Simulation summary

## clean Ir(111) surface, surface Ir atom (bonded to 9 Ir, and to Cl and W of the adsorbate; 0.2 Å above the adsorbate-free surface's top heavy atom; one of 2 alike) beside reacted WCl6 (split into Cl5W (on Ir) and Cl (on Ir)), coverage 0.98 per nm²
r2SCAN on r2SCAN+rVV10 geometries results
remark: other products may be lower
atoms-in-molecules (AIM) charge on Ir in the ground state: -0.01 e
Bader charge of Ir with the core hole (hole charge included): -0.16 e

## Ir on Ru's site in amorphous Ru50Ta50, mean over sites
r2SCAN meta-GGA results
remark: a learned potential made the glass
net Bader charge of Ir: -1.37 e
QTAIM atomic volume of Ir: 18.9 Å^3
Ir magnetic moment: 0.0 μ_B
nearest-neighbor distance of Ir: 2.57 angstrom

## one Ir atom on free-standing pristine monolayer h-BN, where it lands
r2SCAN+rVV10 results
net Bader charge of Ir: -0.05 e
m_Hirshfeld(Ir): 2.60 μ_B
total magnetic moment: 3 μ_B
minimum Ir–B distance: 2.41 angstrom
minimum Ir–N distance: 2.46 angstrom

## interstitial Ir in amorphous ZrB2, relaxed from the largest voids, mean over sites
r2SCAN meta-GGA results
remark: a learned potential made the glass
Bader effective charge of Ir at the easiest hop's saddle, positive for electron loss: -1.05 e
Bader volume of Ir at the transition state of the easiest hop: 20.1 Å^3
magnetic moment of Ir at the saddle point of the jump with the lowest migration barrier: 0.0 μ_B
minimum Ir–neighbour separation at the saddle point of the most facile hop: 2.05 angstrom

## one Ir atom on free-standing monolayer 1H-MoS2 with O in place of both S atoms of one column, where it lands
r2SCAN+rVV10 results
net Bader charge of Ir: 0.30 e
m_Hirshfeld(Ir): 0.85 μ_B
total magnetic moment: 1 μ_B
minimum Ir–S distance: 2.20 angstrom
minimum Ir–O distance: 2.27 angstrom
minimum Ir–Mo distance: 2.63 angstrom

## Ir single atom + V_Se(top) in free-standing 1T-HfSe2 monolayer, where it lands from below
r2SCAN+rVV10 results
net Bader charge of Ir: -0.90 e
minimum Ir–Se distance: 2.47 angstrom
minimum Ir–Hf distance: 2.61 angstrom

## ruthenium metal (Ru) in P6_3/mmc, #194, Ir on Ru's site at the top of the slip by 1/3[-12-10] on (10-10)
r2SCAN meta-GGA results
net atomic charge of Ir from Bader analysis, site nearest the fault plane: -0.44 e
d_min(Ir–X) at the site nearest the fault plane, X = any neighboring atom: 2.586 angstrom
Bader charge of Ir far from the fault: -0.43 e
nearest-neighbor distance of Ir far from the fault: 2.651 angstrom
ΔV_rel at a site remote from the fault plane: 0.6 Å^3

## platinum (Pt) in Fm-3m, #225, Ir on Pt's site at the coherent twin boundary on (111)
r2SCAN meta-GGA results
net atomic charge of Ir from Bader analysis, site nearest the fault plane: 0.17 e
d_min(Ir–X) at the site nearest the fault plane, X = any neighboring atom: 2.766 angstrom
Bader charge of Ir far from the fault: 0.19 e
nearest-neighbor distance of Ir far from the fault: 2.762 angstrom
ΔV_rel at a site remote from the fault plane: -1.1 Å^3